DFT results

[PBEsol ΔSCF on r2SCAN+rVV10 geometries] OH-terminated anatase TiO2(001) (4.7 terminal OH nm⁻²), surface Ti atom (bonded to 5 O, and to O of the adsorbate; 1.6 Å below the adsorbate-free surface's top heavy atom; one of 3 alike) beside intact adsorbed Hf(OMe)4, θ = 0.78 nm⁻² (remark: its lab check passed, but had no case like this; the real surface's full reconstruction is left out; its calibration, in a metal, may not carry over; less sure for a transition metal in a compound): Ti 2p3/2 binding energy (referenced to the vacuum level of the adsorbate-free surface, calibrated to one measured line) = 462.92 eV
[PBEsol ΔSCF on r2SCAN+rVV10 geometries] bare TiN(100) surface, surface Ti atom (bonded to 5 N, and to N of the adsorbate; level with the adsorbate-free surface's top heavy atom; one of 2 alike) beside the adsorbed product of the step N2H4 → NHNH2* + H* (N2H4 dissociates at a bond to H), θ = 0.86 nm⁻² (remark: its lab check passed, but had no case like this; the program warned about the relaxation's electronic state; its calibration, in a metal, may not carry over; the product may have lower forms): Ti 2p3/2 binding energy (referenced to the Fermi level, calibrated to one measured line) = 454.97 eV